Computed values

PBE run on Ni2Cu3Al5(110) surface (P4/mmm), 8.3 Å film finished: mean distance to the nearest neighbour = 2.504 Å, distance between the film's outermost nuclei = 6.496 Å, shortest distance between two atoms = 2.411 Å
PET-OMat-S+D3(BJ) (machine-learned potential) run on TiHfO4 (Pmma), Ti_{Hf}[0] defect, 24-atom cell, from the pure elements finished: formation energy = 1.1 eV
PBEsol run on MoIr (P-6m2) finished: density of states within about 0.4 eV of the Fermi level = 0.747 states/eV per atom
optB88-vdW run on RbBH4 (rubidium tetrahydridoborate), thin (001)-oriented layer, about 10 Å thick (on the ordered crystal's own axes), with Cl for the outermost H finished: electron affinity = 2.4 eV
GFN1-xTB (tight binding) run on NbWS2Se2 (P-6m2), neutral W-on-Nb antisite, 24-atom cell finished: density of states within about 0.4 eV of the Fermi level = 0.417 states/eV per atom
PBE run on ZrTiN2 (Pm) finished: density of states within about 0.4 eV of the Fermi level = 0.412 states/eV per atom
PBEsol run on hexagonal cadmium(II) telluride(10-10) surface, 15.8 Å film finished: surface energy = 0.2 J/m2
PBEsol run on HfSi2C3 (Cmc21), (110) surface, 14.9 Å film finished: surface energy = 2.3 J/m2